DFT results

When YKC8O8 (No. 124) is calculated with r2SCAN + SOC, the valence-band spin splitting is 0.00 meV, the k-linear spin-splitting coefficient of the valence band is 0.00 eV Å, the conduction-electron spin splitting is 0.00 meV and the spin-splitting coefficient αCB is 0.00 eV Å.